[r2SCAN] Ga2Ba2O5 (C2/m): calculated VBM–CBM gap = 3.54 eV
[HSE06] Pt3Co (C2/m), (001)-plane biaxial strain: +3.6%: calculated VBM–CBM gap = 0.00 eV
[HSE06] PtNi2Si4 (R-3m): calculated VBM–CBM gap = 0.00 eV
[HSE06] RhCu3Sc2Si4 (C222): calculated VBM–CBM gap = 0.00 eV
[TASK] Mg3BN3 (P4/mmm): calculated VBM–CBM gap = 1.41 eV
[N12-SX] SnRhV (F-43m): calculated VBM–CBM gap = 1.39 eV
[SOGGA11] InNaSe2 (P-3m1): calculated VBM–CBM gap = 1.79 eV
[DD-r2SCANH] ordered Ga0.5Al0.5BP2 (Pm): calculated VBM–CBM gap = 1.26 eV
[r2SCAN+SOC] AlGeSb (P-3m1): calculated VBM–CBM gap = 0.00 eV
[HSE06+D3] Y2Se3 (R-3m), in the Sc2Se3 lattice: calculated VBM–CBM gap = 1.98 eV
[LDA] Hf2N2S (Immm): calculated VBM–CBM gap = 1.94 eV
[HSE06] ZrTe2 (P2_1/m): calculated VBM–CBM gap = 0.44 eV